Computed values

We ran r2SCAN on Al19Ni5Y3 [Cmcm] and found that its shear modulus is 74 GPa and its elastic modulus (E) is 181 GPa.